- MoW4Ta2 (Cm), neutral molybdenum on the tantalum site (next to 1 Mo, 2 Ta and 5 W), 28-atom supercell, elemental reference states: DFT-r2SCAN ΔEf 0.1 eV
- TiAgAl2 (I-4m2), neutral Al vacancy (site 2 of 2), 36-atom cell, from the pure elements: DFT-PBEsol ΔEf 1.9 eV
- Sn4ZnRu (I4/mcm), neutral tin on the zinc site, 24-atom supercell, elemental reference states: DFT-HSE06 (remark: doubtful: it includes the strain energy of another functional's geometry) ΔEf 1.8 eV
- ZrHfCSb (P-3m1), neutral carbon self-interstitial, 32-atom supercell, elemental reference states: vdW-DF-cx (remark: doubtful: it includes the strain energy of another functional's geometry) ΔEf 2.2 eV
- SnAl2O4 (Ama2), neutral O vacancy (site 1 of 3), 42-atom cell, from the pure elements: DFT-r2SCAN ΔEf 6.1 eV
- Cu7CaO12 (Im-3), neutral oxygen vacancy defect, 40-atom supercell, elemental reference states: DFT-r2SCAN ΔEf 0.9 eV
- Cu2BaP2 (P4/nmm), neutral barium vacancy defect, 30-atom supercell, elemental reference states: DFT-HSE06 (remark: doubtful: it includes the strain energy of another functional's geometry) ΔEf 4.5 eV
- Zr5Si4 (P63/mcm), neutral silicon vacancy defect (8-fold site), Si-rich limit, 36-atom supercell: MACE-MPA-0 (machine-learned potential) ΔEf 0.9 eV